formula	symmetry	method	result
FeZn3	P63/mmc	DFT-r2SCAN	Js 0.24 T; spin polarisation at the Fermi level -11 %
SnCuYTeSe₂	Cmcm	r²SCAN+rVV10	electron effective mass along the a axis 0.35 m0; me*[010] 0.43 m0; electron effective mass me* along the c direction 0.58 m0
Co₂NiTe₄	C2/m	DFT-r2SCAN	average atomic basin volume of nickel from Bader analysis 12.3 Å^3; average atomic basin volume of cobalt from Bader analysis 12.1 Å^3; average atomic basin volume of tellurium from Bader analysis 26.1 Å^3
Ac6MoO12	R-3	DFT-r2SCAN	formation energy -3.36 eV atom⁻¹
SrMgP3O2N5	P21/c	r²SCAN shifted to the HSE06 gap	refractive index along the b axis at 589 nm 1.88; refractive index at 589 nm at 12° to the c axis 1.89; RI at 589 nm (vibration direction 16° from a) 1.91
Zn₆Nb₆N	Fd3̄m	DFT-r2SCAN	Nb-site Vzz 2.13 ×10²¹ V/m²; EFG asymmetry (Nb) 0.23; Nb NQCC (absolute value) 16.5 MHz; highest nuclear quadrupole resonance frequency of niobium 2.74 MHz; N-site Vzz 0.00 ×10²¹ V/m²
AlRbBr₆	P1	r²SCAN+rVV10	⟨q_Bader⟩(Rb) 0.87 e; ⟨q_Bader⟩(Al) 2.36 e; ⟨q_Bader⟩(Br) -0.54 e
Ba8Pt3S	R-3m	r²SCAN+rVV10	average atomic basin volume of barium from Bader analysis 45.7 Å^3; average atomic basin volume of platinum from Bader analysis 44.3 Å^3; average atomic basin volume of sulfur from Bader analysis 36.3 Å^3